First-principles data

Formula, Case, Theory, Remark, Result
sphalerite zinc monoselenide, Pd_Zn defect, DD-RSH-CAM, -, "PL FWHM (300 K, hole capture, initial charge -1) 0.29 eV"
shorted capacitor of polar (Pca21) Hf0.5Zr0.5O2 (001) on Ti-ended TiN(111) and under Pd(111), "8 cation planes thick, ordered alloy, rock-salt TiN and fcc Pd strained to fit the film, abrupt single-domain model, polarization counted from cubic fluorite, polarized toward the top interface, at the interface that the polarization points toward", r²SCAN+rVV10, not checked against measurements; the top electrode is strained by up to 5.4%; the film reconstructed here, number of contacts per unit area between film O and electrode Pd atoms 7.6 per nm²; smallest interatomic separation between film-side O and electrode-side Pd 2.34 Å; average O(film)–Pd(electrode) contact distance 2.36 Å; number of contacts per unit area between film Zr and electrode Pd atoms 15.1 per nm²; smallest interatomic separation between film-side Zr and electrode-side Pd 2.74 Å; average Zr(film)–Pd(electrode) contact distance 3.03 Å